Computed values

DFT (LDA) gives Mg3CTe [No. 221] (biaxially strained by +2.4% in the (001) plane) a strain-induced change in total energy of 8.981 meV atom⁻¹ and a direction-averaged in-plane stress σip (positive for tension) of 3.421 GPa.

DFT-r2SCAN predicts that KBiTe2 [No. 166] (biaxially strained by +0.8% in the (0001) plane) has a strain-induced change in total energy of 0.786 meV atom⁻¹ and a direction-averaged in-plane stress σip (positive for tension) of 0.417 GPa.

DFT-r2SCAN gives Sc2AlN3 [No. 164] (-0.8% [0001] uniaxial strain) a strain-induced change in total energy of 1.072 meV atom⁻¹ and a uniaxial stress σ (positive in tension) of -3.798 GPa.

SevenNet-l3i5 (machine-learned potential) gives Hf4TiCN4 [No. 160] (under uniaxial strain of +1.5% in the [11-20] direction, other dimensions fixed) a strain-induced change in total energy of 3.181 meV atom⁻¹ and a uniaxial stress σ (positive in tension) of 5.851 GPa.